DFT results

compound  symmetry  case  functional  E_vac − E_CBM [eV]
Al3InPAs3  P3m1  (11-20) surface plane, 10.1-Å-thick slab  r2SCAN  3.78